DFT results

formula	case	theory	remark	result
isolated neutral Kr–Ta diatomic system	lowest electronic state found, classical scattering by the repulsive part of the potential, Kr striking Ta at rest, by laboratory energy	scalar-relativistic r2SCAN	not checked against measurements	S_n at 146 eV 323 eV Å²; S_n at 439 eV 608 eV Å²; S_n at 1463 eV 1130 eV Å²; S_n at 4389 eV 1880 eV Å²
amorphous phosphosilicate with a 1:8 phosphorus-to-silicon atom ratio (represented by Si₃₂P₄O₇₄)	one CH4 molecule, at one cell's lowest site, centred 2.99 Å from the nearest atom of the undisturbed glass, closest contact H to O 2.53 Å, at rest	r2SCAN+rVV10	the glass is a bond-switching model	guest harm. vib. freq. (13th highest, glass fixed) 160 cm-1; guest harm. vib. freq. (14th highest, glass fixed) 130 cm-1; guest harm. vib. freq. (15th highest, glass fixed) 110 cm-1
clean RuAl(110) slab	F atom (bonded to Ti) of intact adsorbed TiF4, coverage 1.00 per nm²	RPBE ΔSCF on r2SCAN+rVV10 geometries	its lab check passed, but had no case like this	Fermi-referenced F 1s XPS binding energy calibrated to a single measured peak 683.94 eV
amorphous InGaZnO4	Ga atom (bonded to 4 O; to 5 O without the defect; 3.55 Å from the defect) at an O vacancy holding one H (charge -1; as H on metal; the missing O was bonded to 2 Ga and 1 Zn; nearest metals Zn at 1.6 Å, Ga at 1.8 Å, Ga at 1.9 Å, Zn at 3.2 Å and In at 3.3 Å)	HSE06 on r2SCAN geometries	such values missed their lab check; a learned potential made the glass; it may ionize in a larger cell; metals trap two of the electrons, and in HSE06 such forms are almost never as stable as charge +1	C_Q (e²qQ/h) of ⁷¹Ga 25.1 MHz
EtSH adsorbed on hydroxylated hexagonal La2O3(0001), with 10.0 OH per nm²	coverage 0.83 per nm², reacted: split into C2H5S (on La) and H (on O), 1 S-H bond opened	rev-vdW-DF2//r2SCAN+rVV10	not checked against measurements; one of several forms of this termination; the surface is metastable, as it has a lower form; other products may be lower	energy of reactive adsorption from the gas phase, negative for exothermic adsorption -1.03 eV
amorphous In-Ga oxide (In:Ga = 1:1)	In atom (bonded to 5 O; to 6 O without the defect; 2.99 Å from the defect) at interstitial H (charge -1; as a hydroxyl; nearest metals Ga at 2.5 Å, In at 2.6 Å, In at 2.8 Å, In at 2.9 Å and In at 3.0 Å)	HSE06 on r2SCAN geometries	such values missed their lab check, which had only other elements; a learned potential made the glass; metals trap two of the electrons, and in HSE06 such forms are almost never as stable as charge +1; includes a lasting rearrangement of the glass	indium-115 quadrupolar coupling C_Q 304 MHz
Cu(111) with a terrace Cl density of 4.6 per nm²	etch step *CuCl + *Cl → CuCl2(g) (the Cu is an adatom, and takes Cl from the terrace), 0.88 nm² cell	RPBE//r2SCAN+rVV10	not checked against measurements	ΔE_rxn (to adsorbed products) -0.48 eV
clean Ru(0001) compared with amorphous SiO₂ with an OH density of 4.1 nm⁻²	initial uptake of MoOF4 with no inhibitor, precursor at 10 Pa	transition-state theory on optB88-vdW//r2SCAN+rVV10 (no better than guessing on published processes)	r2SCAN+rVV10 missed its lab check on sticking probabilities; first steps on ideal surfaces, not a film's selectivity; one patch of a glass that a learned potential made; the slab has a lower form; this approach missed its lab check on selectivity; uptake on Ru(0001) may be too high	log10 of the relative uptake rate on Ru(0001) versus SiO₂ at 250 °C 0.1
SiN(CH₃)₂* on W(110)	-	rev-vdW-DF2	this method missed its lab check	formation energy w.r.t. CH₄(g) + NH₃(g) + SiH₄(g) + H₂(g) -0.46 eV
polar orthorhombic (Pca21) ZrO₂ with Sn on 18.8% of the cation sites	stress-free, one quasi-random Zr26Sn6O64 cell, uniform polarization reversal with oxygen crossing the cation planes, through Pbcm	r2SCAN meta-GGA	the same calculation in r2SCAN+rVV10 missed its lab check; real films switch at far lower fields	forward intrinsic coercive field (maximum-slope estimate from the switching path) 13.8 MV/cm; intrinsic coercive field from max. dE/dP along the path, backward switching 13.7 MV/cm
P42/mnm phase of SnO₂ containing 1.7×10²¹ tungsten atoms per cm³ in place of 6.25% of its tin atoms	periodic array of neutral dopants, at the undoped r2SCAN lattice, no spin-orbit coupling	LAK on r2SCAN geometries	not checked against measurements; dopant states pin the Fermi level, so the carrier count is an estimate	mean energy of the lowest majority-spin W d level in the conduction band (above the valence band edge) 3.16 eV; bottom of the lowest majority-spin W d level in the conduction band (above the valence band edge) 3.10 eV; top of the lowest majority-spin W d level in the conduction band (above the valence band edge) 3.22 eV; occupancy of the lowest majority-spin W d resonance in the conduction band 71 %; share on W of the lowest majority-spin W d level in the conduction band 69 %
gaseous Ru(cod)(CO)2⁻	doublet, anion of: dicarbonyl(1,5-cyclooctadiene)ruthenium	ωB97X-D3(BJ)	-	min. Hirshfeld spin on one CO ligand 0.16; Hirshfeld spin pop. per CO ligand (max) 0.28